compound  case  method  remark  result
a 3-atom Ru cluster on bare TiN(100)  lowest form found, unreacted with the surface  r2SCAN+rVV10  this method missed its lab check  energy gain per atom on clustering of isolated adatoms (positive if clustering is favorable) 0.75 eV; E<sub>detach</sub> (one atom to an isolated adatom) 1.21 eV; formation energy per atom with respect to bulk metal 2.27 eV; per-atom atomization energy of the supported cluster, to free atoms and the bare surface 4.40 eV
Rh_5 adsorbed on pristine β-Si<sub>3</sub>N<sub>4</sub>(0001)  lowest-energy isomer identified, without surface reaction  r2SCAN+rVV10  this method missed its lab check; the surface is metastable, as it has a lower form; the flat form isn't level  energy gain per atom on clustering of isolated adatoms (positive if clustering is favorable) 0.11 eV; E<sub>detach</sub> (one atom to an isolated adatom) 0.11 eV; formation energy per atom with respect to bulk metal 0.64 eV; per-atom atomization energy of the supported cluster, to free atoms and the bare surface 5.15 eV; fragmentation energy, N → 3 + 2 atoms, both fragments adsorbed -0.53 eV
Pt_n cluster (n = 3) on a clean wurtzite ZnO(10-10) slab  lowest-energy isomer identified, without surface reaction  r2SCAN+rVV10  this method missed its lab check; rests on an intact structure that is metastable against reacting with the surface; the flat form isn't level  energy gain per atom on clustering of isolated adatoms (positive if clustering is favorable) 1.08 eV; E<sub>detach</sub> (one atom to an isolated adatom) 2.00 eV; formation energy per atom with respect to bulk metal 1.94 eV; per-atom atomization energy of the supported cluster, to free atoms and the bare surface 4.17 eV
a 5-atom Cu cluster on Ge(100)-(2×1), with one H on each dimer atom  lowest form found, unreacted with the surface  rev-vdW-DF2  the same calculation in r2SCAN+rVV10 missed its lab check; an atom lies within the surface; includes the cost of raising sunken adatoms to the surface; rests on an intact structure that is metastable against reacting with the surface  energy gain per atom on clustering of isolated adatoms (positive if clustering is favorable) 0.75 eV
2-atom W nucleus on a Cu(111) substrate  lowest-energy isomer identified, without surface reaction  DFT (PBEsol)  the same calculation in r2SCAN+rVV10 missed its lab check  energy gain per atom on clustering of isolated adatoms (positive if clustering is favorable) 1.92 eV; E<sub>detach</sub> (one atom to an isolated adatom) 3.84 eV; formation energy per atom with respect to bulk metal 3.65 eV; per-atom atomization energy of the supported cluster, to free atoms and the bare surface 5.49 eV
Au_6 on single-layer WSe<sub>2</sub>  lowest-energy isomer identified, without surface reaction  DFT (PBEsol)  the same calculation in r2SCAN+rVV10 missed its lab check  energy gain per atom on clustering of isolated adatoms (positive if clustering is favorable) 1.48 eV; E<sub>detach</sub> (one atom to an isolated adatom) 2.43 eV; formation energy per atom with respect to bulk metal 1.24 eV; per-atom atomization energy of the supported cluster, to free atoms and the bare surface 2.49 eV; fragmentation energy, N → 4 + 2 atoms, both fragments adsorbed 1.93 eV; fragmentation energy, N → 3 + 3 atoms, both fragments adsorbed 2.90 eV
supported Mo_4 cluster on bare GaN(10-10)  lowest-energy isomer identified, without surface reaction  rev-vdW-DF2  the same calculation in r2SCAN+rVV10 missed its lab check; rests on an intact structure that is metastable against reacting with the surface  energy gain per atom on clustering of isolated adatoms (positive if clustering is favorable) 1.33 eV; E<sub>detach</sub> (one atom to an isolated adatom) 1.93 eV; formation energy per atom with respect to bulk metal 2.09 eV; per-atom atomization energy of the supported cluster, to free atoms and the bare surface 4.66 eV; fragmentation energy, N → 2 + 2 atoms, both fragments adsorbed 0.84 eV
a 2-atom Mo cluster on monolayer MoSe2  lowest form found, unreacted with the surface  HSE06+D3(BJ)//r2SCAN+rVV10  the same calculation in r2SCAN+rVV10 missed its lab check; rests on an intact structure that is metastable against reacting with the surface  energy gain per atom on clustering of isolated adatoms (positive if clustering is favorable) 0.86 eV; E<sub>detach</sub> (one atom to an isolated adatom) 1.72 eV; per-atom atomization energy of the supported cluster, to free atoms and the bare surface 2.11 eV
4-atom Ru nucleus on a W(110) substrate  lowest-energy isomer identified, without surface reaction  r2SCAN+rVV10  this method missed its lab check  energy gain per atom on clustering of isolated adatoms (positive if clustering is favorable) 0.04 eV; E<sub>detach</sub> (one atom to an isolated adatom) 0.11 eV; formation energy per atom with respect to bulk metal 0.02 eV; per-atom atomization energy of the supported cluster, to free atoms and the bare surface 6.65 eV; fragmentation energy, N → 2 + 2 atoms, both fragments adsorbed 0.44 eV
5-atom Ni nucleus on a Ti(0001) substrate  lowest-energy isomer identified, without surface reaction  RPBE  the same calculation in r2SCAN+rVV10 missed its lab check; the slab's magnetism may be an artefact; a cluster changed between flat and heaped in this method  energy gain per atom on clustering of isolated adatoms (positive if clustering is favorable) 0.17 eV; E<sub>detach</sub> (one atom to an isolated adatom) 0.25 eV; formation energy per atom with respect to bulk metal -0.42 eV; per-atom atomization energy of the supported cluster, to free atoms and the bare surface 4.56 eV; fragmentation energy, N → 3 + 2 atoms, both fragments adsorbed 0.37 eV
supported Pt_2 cluster on bare GaAs(110)  lowest-energy structure found, surface reactions included  DFT (PBEsol)  the same calculation in r2SCAN+rVV10 missed its lab check; an atom lies within the surface; it reacts with the surface, and a lower structure may well be missing  energy gain per atom on clustering of isolated adatoms (positive if clustering is favorable) 0.04 eV; formation energy per atom with respect to bulk metal 0.74 eV
adsorbed nickel cluster of 4 atoms on clean α-Al<sub>2</sub>O<sub>3</sub>(0001)  lowest-energy isomer identified, without surface reaction  rev-vdW-DF2  the same calculation in r2SCAN+rVV10 missed its lab check; the flat form isn't level  energy gain per atom on clustering of isolated adatoms (positive if clustering is favorable) 1.40 eV; E<sub>detach</sub> (one atom to an isolated adatom) 2.07 eV; formation energy per atom with respect to bulk metal 1.71 eV; fragmentation energy, N → 2 + 2 atoms, both fragments adsorbed 1.65 eV
a 3-atom Ta cluster on 4H-SiC(0001), with one H on each top Si atom  lowest form found, including any reaction with the surface  DFT (PBEsol)  the same calculation in r2SCAN+rVV10 missed its lab check; it reacts with the surface, and a lower structure may well be missing  energy gain per atom on clustering of isolated adatoms (positive if clustering is favorable) 1.90 eV; formation energy per atom with respect to bulk metal 2.46 eV; per-atom atomization energy of the supported cluster, to free atoms and the bare surface 6.47 eV
supported Ir_3 cluster on bare AlN(10-10)  lowest-energy isomer identified, without surface reaction  rev-vdW-DF2  the same calculation in r2SCAN+rVV10 missed its lab check  energy gain per atom on clustering of isolated adatoms (positive if clustering is favorable) 1.47 eV; E<sub>detach</sub> (one atom to an isolated adatom) 2.31 eV; formation energy per atom with respect to bulk metal 2.19 eV; per-atom atomization energy of the supported cluster, to free atoms and the bare surface 5.52 eV
Al4 on S-deficient monolayer MoS<sub>2</sub> (freestanding, one S vacancy per 16 top S sites)  lowest-energy isomer identified, without surface reaction  DFT (PBEsol)  the same calculation in r2SCAN+rVV10 missed its lab check; each separated part has a vacancy of its own  energy gain per atom on clustering of isolated adatoms (positive if clustering is favorable) 0.17 eV; E<sub>detach</sub> (one atom to an isolated adatom) 0.15 eV; fragmentation energy, N → 2 + 2 atoms, both fragments adsorbed -0.53 eV
supported Mo_2 cluster on bare TaC(100)  lowest-energy isomer identified, without surface reaction  DFT (PBEsol)  the same calculation in r2SCAN+rVV10 missed its lab check  energy gain per atom on clustering of isolated adatoms (positive if clustering is favorable) 1.14 eV; E<sub>detach</sub> (one atom to an isolated adatom) 2.27 eV; formation energy per atom with respect to bulk metal 1.99 eV; per-atom atomization energy of the supported cluster, to free atoms and the bare surface 5.13 eV
2-atom Mo cluster on the bare, p(2×2)-reconstructed Si(100) surface with buckled dimers  lowest-energy isomer identified, without surface reaction  HSE06+D3(BJ)//r2SCAN+rVV10  the same calculation in r2SCAN+rVV10 missed its lab check; may include a change of the surface itself; rests on an intact structure that is metastable against reacting with the surface; the program warned about an electronic state  energy gain per atom on clustering of isolated adatoms (positive if clustering is favorable) 0.70 eV; E<sub>detach</sub> (one atom to an isolated adatom) 1.39 eV; per-atom atomization energy of the supported cluster, to free atoms and the bare surface 4.45 eV
a 2-atom Mn cluster on Ru(0001)  lowest form found, unreacted with the surface  RPBE  the same calculation in r2SCAN+rVV10 missed its lab check  energy gain per atom on clustering of isolated adatoms (positive if clustering is favorable) 0.03 eV; E<sub>detach</sub> (one atom to an isolated adatom) 0.06 eV; per-atom atomization energy of the supported cluster, to free atoms and the bare surface 3.08 eV
3-atom Pd cluster supported on α-cristobalite SiO<sub>2</sub>(101) with a single-silanol density of 4.9 nm⁻²  lowest-energy isomer identified, without surface reaction  DFT (PBEsol)  the same calculation in r2SCAN+rVV10 missed its lab check; rests on an intact structure that is metastable against reacting with the surface; a cluster changed between flat and heaped in this method; the flat form isn't level  energy gain per atom on clustering of isolated adatoms (positive if clustering is favorable) 0.38 eV; E<sub>detach</sub> (one atom to an isolated adatom) 0.75 eV; formation energy per atom with respect to bulk metal 2.47 eV; per-atom atomization energy of the supported cluster, to free atoms and the bare surface 1.98 eV
3-atom Ir cluster on chlorinated monoclinic HfO2(-111), with 2.3 terminal Cl and 6.9 bridging Cl per nm²  lowest-energy structure found, surface reactions included  DFT (PBEsol)  the same calculation in r2SCAN+rVV10 missed its lab check; an atom lies within the surface; it reacts with the surface, and a lower structure may well be missing  energy gain per atom on clustering of isolated adatoms (positive if clustering is favorable) 1.18 eV; formation energy per atom with respect to bulk metal 2.26 eV; per-atom atomization energy of the supported cluster, to free atoms and the bare surface 6.11 eV
3-atom W cluster on bare bixbyite In2O3(111)  lowest-energy structure found, surface reactions included  r2SCAN+rVV10  this method missed its lab check; may include a change of the surface itself; it reacts with the surface, and a lower structure may well be missing  energy gain per atom on clustering of isolated adatoms (positive if clustering is favorable) -0.15 eV; formation energy per atom with respect to bulk metal 1.62 eV; per-atom atomization energy of the supported cluster, to free atoms and the bare surface 6.73 eV
a 5-atom Ru cluster on bare WC(0001), ending in W  lowest form found, unreacted with the surface  r2SCAN+rVV10  this method missed its lab check  energy gain per atom on clustering of isolated adatoms (positive if clustering is favorable) 0.35 eV; formation energy per atom with respect to bulk metal 0.35 eV; per-atom atomization energy of the supported cluster, to free atoms and the bare surface 6.32 eV; fragmentation energy, N → 3 + 2 atoms, both fragments adsorbed 0.82 eV
a 6-atom Cu cluster on bare CoSi2(111), ending in a Si-Co-Si trilayer  lowest form found, unreacted with the surface  r2SCAN+rVV10  this method missed its lab check  energy gain per atom on clustering of isolated adatoms (positive if clustering is favorable) -0.58 eV; formation energy per atom with respect to bulk metal -0.06 eV; per-atom atomization energy of the supported cluster, to free atoms and the bare surface 4.20 eV; fragmentation energy, N → 3 + 3 atoms, both fragments adsorbed -0.52 eV
supported Ir_6 cluster on bare RuAl(110)  lowest-energy isomer identified, without surface reaction  DFT (PBEsol)  the same calculation in r2SCAN+rVV10 missed its lab check; a larger cell may hold a lower, longer shape  energy gain per atom on clustering of isolated adatoms (positive if clustering is favorable) 0.70 eV; E<sub>detach</sub> (one atom to an isolated adatom) 1.18 eV; formation energy per atom with respect to bulk metal 0.79 eV; per-atom atomization energy of the supported cluster, to free atoms and the bare surface 7.59 eV; fragmentation energy, N → 4 + 2 atoms, both fragments adsorbed 1.34 eV; fragmentation energy, N → 3 + 3 atoms, both fragments adsorbed 1.43 eV